Calculations on tetragonal HfIrGa<sub>5</sub> (#123) with SevenNet-l3i5 (machine-learned potential) (remark: doubtful: it relaxed to a cell whose proportions differ from the given one's by over 8%) yield a bulk modulus of 107 GPa.
With PET-MAD-S 1.6 (machine-learned potential), we obtain for ZrMoHfTaC2N2 (C2/m) an elastic Debye temperature of 517.5 K.
With r2SCAN, we obtain for triclinic BaVSn<sub>2</sub>F<sub>8</sub> (#2) a lattice constant a of 4.909 Å, a lattice constant b of 5.522 Å, a lattice constant c of 7.268 Å, a density of 4.907 g/cm³, a mean distance to the nearest neighbour of 2.143 Å and a shortest distance between two atoms of 2.071 Å.
Calculations on tetragonal LaAgGa<sub>2</sub>Al (100) (#119) (4.3 Å film) with SG4 yield a work function of 3.74 eV.
With HSE06, we obtain for tetragonal Y<sub>3</sub>Au<sub>2</sub>Zn (110) (#123) (10.1 Å film) a work function of 3.45 eV.
Calculations on Au on the Zn site (Au<sub>Zn</sub>) in tetragonal BaZnGe<sub>3</sub> (#107) (1 in 5) with WC (remark: doubtful: it includes the strain energy of another functional's geometry) yield a substitution energy of -0.51 eV.
Calculations on the (110) surface of HfPdCuGa (F-43m) (8.8 Å film) with PBEsol yield a work function of 4.41 eV.
Calculations on Ti6Rh8NiPd (I4/mmm) with PBEsol (remark: doubtful: the average over energy may be far from the value at the Fermi level itself, and can even change the other way) yield a density of states within about 0.4 eV of the Fermi level of 0.756 states/eV per atom.
Calculations on tetragonal Zr<sub>2</sub>IrPtCu<sub>2</sub>Al<sub>2</sub> (#115) with vdW-DF3-opt2 yield a density of states within about 0.4 eV of the Fermi level of 0.500 states/eV per atom.
Calculations on rhombohedral Ca<sub>3</sub>NiMnO<sub>6</sub> (#167) with r2SCAN (remark: not the ground state) yield a net magnetic moment of 0.45 μB per atom.
Calculations on a sheet of InSb3STe5 (Cm) (3 layers) with r2SCAN+D4 (remark: doubtful) yield an electron affinity of 4.87 eV.
With HSE06, we obtain for Pd on the Hf site (Pd<sub>Hf</sub>) in rocksalt hafnium(IV) carbide (#225) (1 in 16) a density of states within about 0.4 eV of the Fermi level of 0.090 states/eV per atom.
With LDA, we obtain for cubic Ge<sub>5</sub>Sb<sub>3</sub> (#221) (remark: doubtful) a density of states within about 0.4 eV of the Fermi level of 0.476 states/eV per atom, a shear modulus (Hill average) of 35.87 GPa, a Young's modulus (Hill average) of 92.23 GPa, a Poisson's ratio (Hill average) of 0.286, a longitudinal speed of sound in a polycrystal of 4.182 km/s and a transverse speed of sound in a polycrystal of 2.291 km/s.
With r2SCAN+SOC, we obtain for monoclinic LaGa<sub>3</sub> (010) (#12) (10.6 Å film) a density of states within about 0.2 eV of the Fermi level of 0.375 states/eV per atom.
With PBEsol, we obtain for hexagonal Ag<sub>3</sub>Cu (#187) a formation energy of 0.08 eV per atom.
With HISS, we obtain for a 2D slab of ordered HfS<sub>0.5</sub>Se<sub>1.5</sub> an electron affinity of 4.83 eV.